First-principles data

[harmonic transition-state theory on RPBE//rev-vdW-DF2] AlI3(ads) → AlI2(ads) + I(ads) on Al-terminated θ-phase CuAl2(001) (remark: an earlier saddle may be higher; no saddle was found on the path): log10(k1/s⁻¹), forward step, T = 200 °C = 10.9, log10(k1/s⁻¹), forward step, T = 300 °C = 11.5, log10(k1/s⁻¹), forward step, T = 400 °C = 11.9, log10 of the reverse reaction rate per site in s⁻¹ at unit coverages and 300 °C = 11.3, log10 of the reactive sticking coefficient at 300 °C = 0.0
[r2SCAN-D4//ωB97X-D3(BJ)] gas-phase EI fragmentation pathway SiCl2BrI + e⁻ → SiClBrI + Cl⁺ + 2e⁻ (remark: not checked against measurements): thermochemical threshold at 0 K = 17.37 eV